r2SCAN+rVV10 predicts that C$_{13}$H$_{12}$N$_4$O$_2$ [#2] has a minimum H–O interatomic distance of 1.00 Å, a minimum C–H interatomic distance of 1.08 Å, a minimum C–N interatomic distance of 1.31 Å, a closest C–C contact distance of 1.36 Å and a minimum C–O interatomic distance of 1.36 Å.